Simulation summary

Compound & Space group & System & Theory & Result \\
\hline
sodium barium osmium oxide (NaBa$_{2}$OsO$_{6}$) & Fm$\bar{3}$m & (100) slab, terminated by half a plane of Ba over O & r2SCAN & work function 2.50 eV \\
LaY3S6 & P21/m & (30-1) surface, ending in S over 2 S, from the bulk band edges & HSE06 & valence band maximum below the vacuum level 6.62 eV \\